{"formula": "K2Co(CO3)2·4H2O", "sg": "P21/c", "xc": "r2SCAN+U+rVV10", "magnetization [T]": 0.15}
{"formula": "orthorhombic CaMg14NiO16", "sg": "Pmmm", "xc": "HSE", "calculated band gap Eg [eV]": 5.4}
{"formula": "orthorhombic La2Pd3Ga", "sg": "Fmmm", "xc": "r²SCAN", "volume-normalized absorption cross section of a small nanosphere in water (400–700 nm) [μm²/μm³]": 19, "volume-normalized absorption cross section of a small nanosphere in water (700–1350 nm) [μm²/μm³]": 6.6}
{"formula": "Mg5Au4Zn2", "sg": "C2/m", "xc": "r²SCAN", "heat of formation [eV per atom]": -0.4}
{"formula": "triclinic CsHP2O6", "sg": "P-1", "xc": "r²SCAN", "in-plane conduction-band effective mass [mₑ]": 0.53, "electron DOS mass mde [mₑ]": 0.53, "NC (300 K) [per cm³]": 9.6e+18, "energy offset of the second conduction band from the first [eV]": 1.63, "hole eff. mass [mₑ]": 44, "valence band DOS mass [mₑ]": 23}
{"formula": "Sc2Pt2Bi", "sg": "P4/mbm", "xc": "r²SCAN", "D(EF) with spin-orbit interaction [per eV per atom]": 0.47}
{"formula": "monoclinic La8Zn2Al", "sg": "C2/m", "xc": "r²SCAN", "real dielectric function ε1(633 nm)": -12, "imaginary permittivity ε″ at 633 nm": 26}
{"formula": "rhombohedral Mg2Pd4InSn", "sg": "R-3m", "xc": "r²SCAN", "mean net atomic charge of Mg from Bader analysis [e]": 1.61, "mean net atomic charge of Pd from Bader analysis [e]": -1.00, "mean net atomic charge of In from Bader analysis [e]": 0.42, "mean net atomic charge of Sn from Bader analysis [e]": 0.34}
{"formula": "hexagonal CrNb3Se6", "sg": "P6_322", "xc": "r²SCAN", "magnetization [T]": 0.17, "spin polarization at the Fermi level [%]": 86}
{"formula": "NbPtSi", "sg": "Pnma", "xc": "r²SCAN", "volume-normalized absorption cross section of a small nanosphere in water (400–700 nm) [μm²/μm³]": 12, "volume-normalized absorption cross section of a small nanosphere in water (700–1350 nm) [μm²/μm³]": 4.2}
{"formula": "MnNi4Au", "sg": "F-43m", "xc": "r²SCAN", "Mn spin moment magnitude (with SOC) [Bohr magnetons]": 4.00, "Ni spin moment magnitude (with SOC) [Bohr magnetons]": 0.58, "net spin magnetic moment including spin–orbit interaction [μB per formula unit]": 6.09}
{"formula": "orthorhombic Ba2SrCa7", "sg": "Cmmm", "xc": "r²SCAN", "slope of ln(magnetic moment) vs. ln(volume)": -0.11, "bulk modulus B [GPa]": 12.9}